First-principles data

intermetallic TiPt₂Ga in Pmmn, zinc incorporated on the gallium sublattice, 1 in 8 / DFT (r2SCAN) / DOS within ~0.4 eV of EF 0.522 states/eV per atom
C₂Hf₃N₄Zr₃ in P3m1 / DFT (r2SCAN) / DOS within ~0.4 eV of EF 0.255 states/eV per atom
intermetallic Ta₂Fe₃Co in R3̄m, neutral tantalum on the iron site, 24-atom cell / DFT (r2SCAN) / DOS within ~0.4 eV of EF 1.029 states/eV per atom / spin polarisation in the vicinity of the Fermi level 4.70 % / cell spin magnetic moment 30.91 μB / largest on-site spin moment 2.473 μB
HfTi2Ni2Si3 in Pm, neutral Ni-on-Ti antisite (9-fold site), 32-atom cell / DFT (PBEsol) / DOS within ~0.4 eV of EF 0.783 states/eV per atom